Simulation summary

Task: estimate the r2SCAN result for dissolved Hf in ZrB2 (space group P6/mmm) (rich limits set by the pure elements or spontaneous vacancies, ignoring other compounds) (remark: this method missed its lab check; may not be converged with the cell's size; this route is in doubt).
Answer: activation energy for Zr-vacancy-mediated diffusion at equilibrium under Zr-rich conditions, referenced to the most stable site 11.41 eV and activation energy for Zr-vacancy-mediated diffusion at equilibrium under B-rich conditions, referenced to the most stable site 8.22 eV